Q: What does r²SCAN give for an ordered alloy with Mg on 1 of 8 In sites in InP (space group F-43m) (neutral In7MgP8 cell of symmetry F-43m, in shear on (111) along [11-2], other stresses relaxed)?
A: The normal strain εn across the shear plane at γ = 21% is -0.8 %, the normal strain εn across the shear plane at γ = 24.5% is -1.1 %, the normal strain εn across the shear plane at γ = 28% is -1.4 %, the normal strain εn across the shear plane at γ = 31.5% is -1.7 %, the normal strain εn across the shear plane at γ = 35% is -2.0 % and the normal strain εn across the shear plane at γ = 36.8% is -2.2 %.

Q: What does r²SCAN give for indium arsenide (space group F-43m, cubic) ((111) equi-biaxial tensile straining with free Poisson relaxation perpendicular to the plane)?
A: The perpendicular strain ε⊥ at an in-plane biaxial strain of 0.8% is -0.5 %, the perpendicular strain ε⊥ at an in-plane biaxial strain of 2% is -1.1 %, the perpendicular strain ε⊥ at an in-plane biaxial strain of 4% is -2.2 %, the perpendicular strain ε⊥ at an in-plane biaxial strain of 6% is -3.2 %, the perpendicular strain ε⊥ at an in-plane biaxial strain of 8% is -4.1 % and the perpendicular strain ε⊥ at an in-plane biaxial strain of 10% is -5.0 %.

Task: estimate the r²SCAN result for nickel monoaluminide (space group Pm-3m, cubic) (pure shear stress on the (112) plane in the [11-1] direction).
Answer: normal strain εn across the shear plane at γ = 1.4% -0.3 %, normal strain εn across the shear plane at γ = 3.5% -0.6 %, normal strain εn across the shear plane at γ = 7% -1.1 % and normal strain εn across the shear plane at γ = 10.5% -1.4 %

Q: What does r²SCAN give for niobium trialuminide (space group I4/mmm, tetragonal) (D022 structure, shear on the (010) plane in the [100] direction, remaining stresses relaxed to zero)?
A: The normal strain εn across the shear plane at γ = 1.4% is 0.0 %, the normal strain εn across the shear plane at γ = 3.5% is 0.2 %, the normal strain εn across the shear plane at γ = 7% is 0.6 %, the normal strain εn across the shear plane at γ = 10.5% is 1.4 %, the normal strain εn across the shear plane at γ = 14% is 2.5 % and the normal strain εn across the shear plane at γ = 17.5% is 3.9 %.

Q: What does GGA-PBEsol give for Fe (space group Im-3m) (in shear on (123) along [11-1], other stresses relaxed)?
A: The normal strain εn across the shear plane at γ = 19.5% is 2.1 %, the normal strain εn across the shear plane at γ = 21% is 2.4 %, the normal strain εn across the shear plane at γ = 21.9% is 2.5 %, the normal strain εn across the shear plane at γ = 22.8% is 2.7 % and the normal strain εn across the shear plane at γ = 24.5% is 2.9 %.

Task: estimate the r²SCAN result for rhodium silicide (space group P2_13, cubic) (B20 structure, relaxed shear on (001) along [100]).
Answer: normal strain εn across the shear plane at γ = 17.5% 0.8 %, normal strain εn across the shear plane at γ = 18.4% 0.8 %, normal strain εn across the shear plane at γ = 19.2% 0.6 % and normal strain εn across the shear plane at γ = 21% -1.8 %

Q: What does r²SCAN give for cobalt monosilicide (space group P2_13, cubic) (B20 structure, relaxed shear on (001) along [110])?
A: The normal strain εn across the shear plane at γ = 1.4% is 0.0 %, the normal strain εn across the shear plane at γ = 3.5% is 0.1 %, the normal strain εn across the shear plane at γ = 7% is 0.3 %, the normal strain εn across the shear plane at γ = 10.5% is 0.7 %, the normal strain εn across the shear plane at γ = 14% is 1.3 % and the normal strain εn across the shear plane at γ = 17.5% is 2.0 %.

Q: What does r²SCAN give for cobalt disilicide (space group Fm-3m, cubic) (cubic fluorite, shear plane (110), shear direction [001], all other σij = 0) (remark: the structure may change to another form before the highest stress; past the first instability in r2SCAN)?
A: The normal strain εn across the shear plane at γ = 14.9% is 3.0 %, the normal strain εn across the shear plane at γ = 15.8% is 3.2 %, the normal strain εn across the shear plane at γ = 16.6% is 3.4 %, the normal strain εn across the shear plane at γ = 17.5% is 3.6 %, the normal strain εn across the shear plane at γ = 21% is 3.9 % and the normal strain εn across the shear plane at γ = 24.5% is 4.4 %.